Computed values

When an O atom (bonded to 3 Ga; 2.61 Å from the defect) at interstitial H (charge -1; as H on metal; nearest metals Ga at 1.6 Å, In at 2.0 Å, In at 3.3 Å, Ga at 3.4 Å and Ga at 3.5 Å) in amorphous In-Ga mixed oxide with a molar In-to-Ga ratio of 1:5 is calculated with DFT-r2SCAN (remark: such values missed their lab check; a learned potential made the glass; usually not the lowest form at this charge), the ¹⁷O NMR quadrupolar coupling parameter C_Q is 5.22 MHz and the quadrupolar asymmetry is 0.48.
We ran DD-PBE0 on interstitial H in amorphous In-Nb oxide (In:Nb = 5:1) (12 sampled sites that can trap electrons, Fermi level at the conduction band minimum) (remark: a learned potential made the glass; not checked against measurements; single trapped electrons weren't searched, and may be lower in hybrids) and found that its fraction of sites where charge state +1 has the lowest formation energy is 75 % and its fraction of sites where charge state -1 has the lowest formation energy is 25 %.
When outward diffusion of H at the Si-terminated hexagonal MoSi2(10-11) surface (the most weakly bound atom of an adsorbed layer of 9.8 H atoms/nm² (7 per cell), with the others left on the surface, from its most stable site 2.15 to 4.3 Å deep to that up to 2.15 Å deep, no tunneling) is calculated with BEEF-vdW + harmonic transition-state theory on rescaled rev-vdW-DF2 geometries and vibrations (remark: not checked against measurements), the log₁₀[k(200 °C)/s⁻¹] is 8.9, the log₁₀[k(300 °C)/s⁻¹] is 9.7 and the log₁₀[k(400 °C)/s⁻¹] is 10.2.
We ran HISS on the Sn_Ga–Zn_Ga pair in monoclinic InGaZnO4 (#10) (no cation disorder, net spin moment per supercell 1 μB in charge state +1 and 0 μB in charge state 0) (remark: from an extrapolated curve; such values missed their lab check) and found that its E_rel (q = +1, from the q = 0 geometry) is 1.12 eV and its dimensionless Huang–Rhys coupling constant S for the defect relaxing in charge state +1 from its charge 0 geometry is 36.
We ran harmonic transition-state theory on optB88-vdW//rev-vdW-DF2 on the reaction RhO(EtCp)* → Rh(EtCp)* + O* on Rh(100) (remark: the same calculation in rev-vdW-DF2 missed its lab check on barriers; a bond is so stretched that an adsorbate may be little more than its pieces) and found that its log10 of the rate constant of the forward reaction in s⁻¹ at 200 °C is 8.8, its log10 of the rate constant of the forward reaction in s⁻¹ at 300 °C is 9.5 and its log10 of the rate constant of the forward reaction in s⁻¹ at 400 °C is 9.9.
We ran r2SCAN+rVV10 on the etch step (*Ge)(*GeH)2Ge• + Br2(g) → (*Ge)(*GeH)2GeBr + Br(g) (the dangling bond taking Br from Br2) on (110)-oriented germanium in which every top surface atom carries one H atom (in-plane cell area of 1.36 nm²) and found that its post-reaction outward dipole of the simulation cell minus that of the pre-reaction surface (any gas-phase product excluded) is -0.16 e Å.
When HCHO* → CH2* + O* on Mo(110) already carrying 1.8 × 10¹⁴ CH2CHCHCH2/cm² (A = 1.12 nm²) is calculated with harmonic transition-state theory on optB88-vdW//rev-vdW-DF2 (remark: the same calculation in rev-vdW-DF2 missed its lab check on clean surfaces' barriers; the layer has a lower arrangement that the search missed; any barrier to entering the layer is left out), the common logarithm of the reaction probability per surface collision from the gas phase at 300 °C, layer blocking not included is 0.0.
We ran PBEsol on rescaled r2SCAN geometries on a free-standing (11-20) slab, 3.01 nm thick, of hexagonal Os (#194) (number of atomic layers: 22, T: 300 K, transport axis: [0001]) (remark: not checked against measurements; functionals differ widely on its moments) and found that its ballistic conductance per unit width for a Fermi level shift of -0.2 eV is 39.2 G₀/nm, its ballistic conductance per unit width for a Fermi level shift of -0.1 eV is 38.1 G₀/nm, its ballistic conductance per unit width for a Fermi level shift of +0.1 eV is 39.7 G₀/nm and its ballistic conductance per unit width for a Fermi level shift of +0.2 eV is 38.4 G₀/nm.
We ran optB88-vdW//rev-vdW-DF2 on the reaction HCOOH* → HCO* + OH* on Ru(0001) precovered with 1.3 dmpd per nm² (1.59 nm² cell, dmpd: 2,4-dimethylpentadienyl) (remark: the same calculation in rev-vdW-DF2 missed its lab check on clean surfaces' barriers; an adsorbed state may be short-lived) and found that its reverse reaction barrier with respect to separately adsorbed products is 0.71 eV.
We ran DFT-HSE06 on the La_Hf–La_Hf pair in o-HfO2 (#29) (charge -1, spin 1/2, about C1 symmetry, nucleus: Hf with 7 O at 2.10 to 2.15 Å, 2.13 Å from the atom with the most spin) (remark: this charge is never the stable one; the defect's images may have set the spin's place; the electron may be partly the host's own; the isotropic part lacks core polarization) and found that its ¹⁷⁷Hf A-tensor eigenvalue of smallest magnitude is -14.5 MHz, its principal component of A(¹⁷⁷Hf) with the second-largest magnitude is -14.7 MHz and its largest-magnitude principal value of the ¹⁷⁷Hf hyperfine tensor is -16.1 MHz.
We ran HSE06 ΔSCF on r2SCAN geometries on an O atom (neighbours Ga at 1.85 Å (which has 5 O), Ga at 2.05 Å (5 O), In at 2.18 Å (6 O), In at 2.29 Å (7 O)) in amorphous In-Ga mixed oxide with a molar In-to-Ga ratio of 2:1 (quenched sample no. 4, free of defects) (remark: not checked against measurements; a learned potential made the glass) and found that its O 1s XPS binding energy shift vs. the mean over O atoms in the defect-free film is 0.35 eV.
We ran r2SCAN+rVV10 on the reaction PH3(g) → PH2* + H* (dissociative adsorption) at the two atoms of one dimer (bare As and bare As) on clean AlAs(001)-c(4×4)β (the dimer is the middle one of its block, 1.28 nm² cell) (remark: this method missed its lab check on barriers) and found that its reaction barrier with respect to the adsorbed initial state is 1.90 eV, its ΔETS (vs. separated reactants) is 1.65 eV and its maximum cumulative rise in energy from any state to a later one on the reaction profile, net of any dips is 1.90 eV.
We ran RPBE//rev-vdW-DF2 on SiH2I2 on the Co/Si-terminated (100) facet of CoSi after preadsorption of 1.9 Cp rings per nm² (A = 1.56 nm²) (remark: the same calculation in rev-vdW-DF2 missed its lab check on clean surfaces; it may split as it lands) and found that its ΔE_ads (negative for stable adsorption) is -1.06 eV.
When an F atom (in ClF, which has no bond to the surface; bonded to Cl) of reacted ClF3 (split into ClF2 (on La) and F (on La)) on hexagonal La2O3(0001) hydroxylated to 10.0 OH groups/nm² (surface coverage 0.83 nm⁻²) is calculated with r2SCAN ΔSCF on r2SCAN+rVV10 geometries (remark: not checked against measurements; one of several forms of this termination; the surface is metastable, as it has a lower form; other products may be lower; a little less sure, as it converged slowly), the EB(F 1s) minus mean EB of the 3 F bonded to Cl in gaseous ClF3 is -4.54 eV and the final-state (screening) contribution to the F 1s binding-energy shift relative to F bonded to Cl in gaseous ClF3, averaged over 3 such atoms is -1.68 eV.
When the reaction NH2OH + SiH2(OH)(GeH3) → SiH2(OH)(ONH2) + GeH4 in aqueous solution (1 M undissociated species in pure water, implicit solvent only) is calculated with PBE0-D3(BJ)/SMD//B3LYP-D4 (remark: checked against only a few measurements), the free energy of reaction ΔGr (T = 25 °C) is -73.3 kJ/mol.
We ran DFT-r2SCAN on interstitial H in Ti3SiC2 (P63/mmc) (most stable site, H next to 2 Ti and 3 Si) and found that its partial charge on hydrogen from Bader analysis is -0.57 e and its hydrogen atomic volume V from Bader partitioning is 5.4 Å^3.
We ran DFT-r2SCAN on cleavage along the (101) plane of tetragonal TaAl3 (#139) (D0₂₂-type, symmetric Al termination, interplanar gap at the cut 0.87 Å) (remark: r2SCAN probably overstates the clean faces' magnetism) and found that its decohesion stress at 1.05 Å opening without atomic relaxation is 24.4 GPa, its decohesion stress at 1.4 Å opening without atomic relaxation is 18.0 GPa, its decohesion stress at 1.9 Å opening without atomic relaxation is 10.2 GPa, its decohesion stress at 2.6 Å opening without atomic relaxation is 4.74 GPa and its decohesion stress at 3.6 Å opening without atomic relaxation is 1.40 GPa.
We ran G0W0@ωB97X-D3(BJ)//ωB97X-D3(BJ) on gaseous Ta(OH) (name: hydroxotantalum) (remark: not checked against measurements) and found that its negative of the energy of occupied level 1 relative to vacuum, counted from the highest, degenerate levels grouped is 6.6 eV, its negative of the energy of occupied level 2 relative to vacuum, counted from the highest, degenerate levels grouped is 6.9 eV, its negative of the energy of occupied level 3 relative to vacuum, counted from the highest, degenerate levels grouped is 7.9 eV, its negative of the energy of occupied level 4 relative to vacuum, counted from the highest, degenerate levels grouped is 13.4 eV, its negative of the energy of occupied level 5 relative to vacuum, counted from the highest, degenerate levels grouped is 18.4 eV and its negative of the energy of occupied level 6 relative to vacuum, counted from the highest, degenerate levels grouped is 31.3 eV.
When an O atom (bonded to 4 In at 2.13 to 2.29 Å) in amorphous In2O3 (defect-free, quenched sample 6) is calculated with LAK on r2SCAN geometries (remark: such values missed their lab check; a learned potential made the glass), the ¹⁷O NMR quadrupolar coupling parameter C_Q is -0.85 MHz.
We ran PBEsol ΔSCF on r2SCAN+rVV10 geometries on a surface Co atom (bonded to 9 Co, and to C and W of the adsorbate; 0.1 Å above the adsorbate-free surface's top heavy atom; one of 2 alike) beside intact adsorbed W(CO)6 on bare Co(0001) surface (surface coverage 1.19 nm⁻²) (remark: its lab check passed, but had no case like this; its calibration, in a metal, may not carry over; at best metastable, as a reacted form is lower; about the mean of a spin-split line) and found that its Co 2p3/2 core-level binding energy relative to EF (calibrated against one experimental peak) is 778.45 eV.
When vacancy-mediated Ga diffusion in tetragonal WSi2 (#139) (substitutional on the Si site, paired with V_Si) is calculated with PBEsol on r2SCAN geometries (remark: not checked against measurements; activation energies built on it missed their lab check), the barrier to migration parallel to the (001) plane is 0.69 eV, the upper limit on the migration energy for diffusion in all three dimensions is 1.35 eV and the energy of the highest solute–vacancy exchange transition state above the lowest-energy solute–vacancy pair is 0.44 eV.
We ran HSE06 ΔSCF on r2SCAN+rVV10 geometries on a Hf atom (bonded to 3 N and 5 C, and to O of the surface) of intact adsorbed HfCp(NMe2)3 on bare Cu2O (111) substrate (surface coverage 0.81 nm⁻²) (remark: its lab check passed, but had no case like this; another termination may be more stable; the surface is metastable, as it has a lower form; partly dissociated, with a bond stretched by over 18%; its calibration, in a metal, may not carry over; less sure, as electrons probably drifted into a level that the hole pulls down; less sure for a transition metal in a compound) and found that its Hf 4f7/2 core-level binding energy (CLBE, from the surface's pre-adsorption vacuum level, aligned to one measured peak) is 21.33 eV.
We ran HSE06-D3(BJ)//r2SCAN+rVV10 with a CCSD(T) cluster correction on the etch step (*O)3Si(SH) + H2O(g) → (*O)2Si(OH)(SH) + *OH (H2O breaking the Si-O back bond) on α-cristobalite SiO2(101) with 4.9 single silanols per nm² (1.63 nm² cell) (remark: not checked against measurements) and found that its reactant adsorption energy (negative if bound) is -0.72 eV.
When an ordered monolayer of the sulfonic acid C18H38O3S (R-SO3H → RSO3* + H*, R = octadecyl, H* on a surface anion) on uncoated AlN(10-10) substrate (2.59 molecules per square nanometre, with 2 in the computational cell) is calculated with rev-vdW-DF2 (remark: this kind of calculation missed its lab check), the adlayer thickness from the outermost atom of the uncoated surface to that of the adsorbates, disregarding hydrogen is 13.9 Å.
When H in an interstitial site at the commensurate RuAl(110)/low-quartz SiO2(0001) interface with O termination on the SiO2 side (solute coverage 1 atom per 1.26 nm², 10:6 coincidence cell, 0° rotation, SiO2 strained 1.1% and -1%) is calculated with DFT-r2SCAN (remark: this method missed its lab check; an idealized interface, with no sites tried inside the SiO2; the partner has distorted; the fracture surfaces are metastable; may not be fully relaxed; the host has moments that may be an artifact; the interface was relaxed in a higher electronic state; the conductor would break within itself first; the bare oxygen-rich face may have a lower form), the ΔW_sep per solute atom (Rice-Wang), solute on the RuAl fracture surface, negative for embrittlement is 0.12 eV and the change in interfacial work of separation ΔW_sep per area, solute on the RuAl side after fracture is 0.02 J/m².
We ran r2SCAN ΔSCF on r2SCAN+rVV10 geometries on a surface Si atom (bonded to 3 N, and to Cl of the adsorbate; 0.3 Å below the adsorbate-free surface's top heavy atom) beside intact adsorbed Cl2 on pristine (0001) facet of β-phase Si3N4 (surface coverage 0.67 nm⁻²) (remark: its lab check passed, but had no case like this; the surface is metastable, as it has a lower form; at best metastable, as a reacted form is lower) and found that its Si 2p3/2 core-level binding energy (CLBE, from the surface's pre-adsorption vacuum level, aligned to one measured peak) is 107.10 eV, its silicon 2p3/2 core-electron binding energy shift (ΔCEBE) from the same level in the substrate is 0.29 eV, its Si 2p3/2 CLS in the initial-state approximation, relative to the substrate peak is 0.39 eV and its Si 2p3/2 core-level shift from the substrate line (final-state part only) is -0.10 eV.
We ran rev-vdW-DF2 on an ordered monolayer of the carboxylic acid C13H10O2 (R-COOH → RCOO* + ½ H2, R = biphenyl-4-yl) on bare Ta(110) (3.72 molecules per nm², 2 per cell) (remark: a carboxylate has bent over, and binds through its carbon too) and found that its mean molecule–substrate bond count is 7.5 per molecule, its average O–Ta bond length (molecule–surface) is 2.18 Å and its average C–Ta bond length (molecule–surface) is 2.54 Å.
When a bilayer of α-In2Se3-type In2S3 (fourfold side down) on α-In2Se3-type In2S3 (fourfold side up) in AcBbA AbBcA stacking (under 4 GPa of vertical compressive stress, atomic planes lettered upward, capitals mark anions) is calculated with HSE06-D3(BJ) on r2SCAN+rVV10 geometries (remark: not checked against measurements; a layer's own planes slip at some shifts, so it may keep its form only by symmetry; sensitive to the layer spacing, which this method didn't relax), the energy (enthalpy) relative to AcBbA BcCaB stacking is 364.31 meV per unit cell.
When aqueous-phase Ge–O hydrolysis of Ge(OH)3-OSiH3, a cluster mimicking the oxide on SiGe, with H3O⁺ as the acid (2 additional explicit H₂O, etchant at 1 mol L⁻¹, associative reaction path) is calculated with PBE0-D3(BJ)/SMD//B3LYP-D4 (remark: this method missed its lab check; probably too high, as the hydronium must stay beside the bond), the ΔG‡(25 °C, largest rise from reactants or any earlier minimum) is 58.4 kJ/mol and the log10 of the Eyring rate constant per bond (s⁻¹) at 25 °C and 1 M etchant is 2.6.
We ran r2SCAN+rVV10 on a freestanding rutile-type TiO2 (P42/mnm) nanosheet with (110) faces and a thickness of 6 cation layers (p(2×1), clean surfaces, 1 Be on Ti sites plus 1 O vacancy per 38 Å², dopants one cation layer below the surface) (remark: not checked against measurements; the k-mesh can miss a band edge) and found that its ionisation energy at the face closer to the dopants is 7.72 eV, its ionisation energy of the far face is 7.67 eV, its electron affinity of the surface near the dopants is 5.30 eV, its EA (far face) is 5.25 eV and its calculated E_gap (counting any surface states) is 2.42 eV.
When a C atom (in C4H10Ga; bonded to 3 H and C; one of 2 alike) of reacted GaEt3 (split into C4H10Ga (on Al) and C2H5 (on Al)) on bare Al(111) surface (surface coverage 0.91 nm⁻²) is calculated with r2SCAN on r2SCAN+rVV10 geometries (remark: other products may be lower), the Bader effective charge of carbon in the ground state is 0.02 e, the Bader charge on C in the core-hole state, including the charge of the hole is -1.07 e and the increase in the adsorbate's Bader electron population with the core hole (an overestimate of the charge transfer) is 0.64.
We ran r2SCAN ΔSCF on r2SCAN+rVV10 geometries on a surface Ta atom (bonded to 5 N, and to C of the adsorbate; 0.6 Å below the adsorbate-free surface's top heavy atom; one of 2 alike) beside intact adsorbed thiophene on clean, distorted cubic TaN(100) surface (surface coverage 0.65 nm⁻²) (remark: its lab check passed, but had no case like this; the thin slab distorts; the surface is metastable, as it has a lower form; the slab is probably too thin, so it may be 0.4 eV off) and found that its tantalum 4f7/2 core-electron binding energy shift (ΔCEBE) from the same level in the substrate is -0.15 eV, its Ta 4f7/2 CLS in the initial-state approximation, relative to the substrate peak is -0.22 eV and its Ta 4f7/2 core-level shift from the substrate line (final-state part only) is 0.07 eV.